Calculated properties

rVV10 run on HfTiSnS6 (Cm), sheet, 2 layers (remark: doubtful) finished: conduction band minimum below the vacuum level = 5.94 eV
vdW-DF-cx run on (110)-oriented K2Li2SnTe4 surface (Fmm2), 17.3 Å film finished: conduction band minimum below the vacuum level = 4.30 eV
HSE12 run on (010)-oriented fergusonite GdTaO4 surface (C2/c), 5.5 Å film finished: conduction band minimum below the vacuum level = 2.23 eV
r2SCAN+rVV10 run on Sn2HfSiO6 (R3), sheet, 3 layers (remark: doubtful) finished: conduction band minimum below the vacuum level = 2.46 eV
LDA run on (100)-oriented HfTiS4 surface (P21), 17.4 Å film finished: conduction band minimum below the vacuum level = 5.80 eV
r2SCAN+D4 run on Sb2S2Te (R-3m), sheet, 3 layers finished: conduction band minimum below the vacuum level = 4.89 eV
PBEsol run on (110)-oriented FeF2 surface (C2/m), 12.0 Å film (remark: not the ground state) finished: conduction band minimum below the vacuum level = 4.47 eV
r2SCAN run on In5P4Sb (Imm2), (100) surface, 8.5 Å film finished: conduction band minimum below the vacuum level = 3.81 eV
LDA run on (010)-oriented AgZnGaS3 surface (Cm), 9.5 Å film finished: conduction band minimum below the vacuum level = 4.38 eV
rVV10 run on LiZnCl3 (C2/m), sheet, 1 layer finished: conduction band minimum below the vacuum level = 3.56 eV
r2SCAN run on Cu2CrSe4, Ga substituting for Cu in a sheet, 1 in 8 finished: conduction band minimum below the vacuum level = 5.18 eV
LDA run on SrHI, sheet finished: conduction band minimum below the vacuum level = 2.68 eV
r2SCAN run on (100)-oriented SrSiAs2O8 surface (C2/m), 3.9 Å film finished: conduction band minimum below the vacuum level = 5.62 eV
HSE12 run on (11-20)-oriented BeCd3S2Te2 surface (R3m), 8.4 Å film finished: conduction band minimum below the vacuum level = 3.57 eV
PBEsol run on (10-10)-oriented Cd5ZnSe6 surface (P31m), 12.8 Å film finished: conduction band minimum below the vacuum level = 4.41 eV
PBEsol run on (11-20)-oriented In4NP3 surface (P3m1), 4.0 Å film finished: conduction band minimum below the vacuum level = 3.65 eV
r2SCAN run on La2GaN3 (C2/c), (001) surface, 11.9 Å film finished: conduction band minimum below the vacuum level = 2.04 eV
r2SCAN+D4 run on (110)-oriented CsO surface (Cmce), 15.9 Å film finished: conduction band minimum below the vacuum level = 0.45 eV
r2SCAN run on (100)-oriented AcOBr surface (P4/nmm), 4.3 Å film finished: conduction band minimum below the vacuum level = 2.13 eV
LDA run on (11-20)-oriented GaAl3AsSb3 surface (P3m1), 4.3 Å film finished: conduction band minimum below the vacuum level = 3.93 eV
SOGGA run on Hf2ZrTi2S10 (C2/m), sheet, 2 layers finished: conduction band minimum below the vacuum level = 5.59 eV
HISS run on CrTe2I (C2/m), sheet, 1 layer finished: conduction band minimum below the vacuum level = 4.39 eV
MS0 run on (001)-oriented Rb2ZrCl2I4 surface (C2/m), 19.2 Å film finished: conduction band minimum below the vacuum level = 3.41 eV
rev-vdW-DF2 run on Li2HfBr6 (P-31m), sheet, 1 layer finished: conduction band minimum below the vacuum level = 4.11 eV
HSE06 run on LiH2N, sheet finished: conduction band minimum below the vacuum level = 1.12 eV
BEEF-vdW run on W2S3Te (C2/m), sheet, 2 layers finished: conduction band minimum below the vacuum level = 3.57 eV
MS0 run on MgSn4ZnO6 (Cm), sheet, 2 layers (remark: doubtful) finished: conduction band minimum below the vacuum level = 3.36 eV
r2SCAN run on Mg2MnCl6, sheet finished: conduction band minimum below the vacuum level = 3.76 eV
LDA run on P (P-3m1), sheet, 1 layer finished: conduction band minimum below the vacuum level = 4.46 eV
r2SCAN run on (11-20)-oriented UBi2O6 surface (P-3m1), 3.9 Å film finished: conduction band minimum below the vacuum level = 4.04 eV
vdW-DF3-opt1 run on (100)-oriented Ca2MgSe3 surface (Immm), 6.1 Å film finished: conduction band minimum below the vacuum level = 3.91 eV
HSE12 run on (110)-oriented InGa2Al2N5 surface (I4mm), 4.3 Å film finished: conduction band minimum below the vacuum level = 2.97 eV